First-principles data

Compound	Space group	System	Functional	Ionisation energy [eV]
La2NiHfO6	P21/c, no. 14	(11-2) surface	r2SCAN+U	5.64
NaIn7As6Te2	P-4m2, no. 115	(001) surface	r2SCAN meta-GGA	2.78
TiSe5	Cmcm, no. 63	(010) surface	r2SCAN+rVV10	4.89
CaCu2GeS4	I-42m, no. 121	(001) surface	r2SCAN meta-GGA	5.47
Cs2SnO3	Cmcm	(110) surface	r2SCAN meta-GGA	3.21
Li4Ca3AlPN6	P2/m, no. 10	(20-1) surface	r2SCAN meta-GGA	3.01
PbCu2O4	I41/a, no. 88	(211) surface	r2SCAN+U	5.84
LaBi2O4I	P4/mmm, no. 123	(001) surface	r2SCAN meta-GGA	6.84
TaMoTe3I	Pmna, no. 53	(001) surface	r2SCAN+rVV10	4.63
CuInZr2S6	P-1	(001) surface	r2SCAN meta-GGA	6.11
Bi2MgO4	P42/mbc	(110) surface	r2SCAN meta-GGA	6.33
tin diselenide	Pnma, no. 62	(001) surface	r2SCAN+rVV10	5.72
SrPb4Bi5Cu5O10Se5	P4/n, no. 85	(001) surface	r2SCAN+rVV10	2.14
NaLaTe2	R-3m, no. 166	(10-14) surface	r2SCAN+rVV10	5.03
CsAlTiO4	Pna21, no. 33	(100) surface	r2SCAN meta-GGA	5.64
Ca4Fe14O25	R32	(10-14) surface	r2SCAN+U	5.19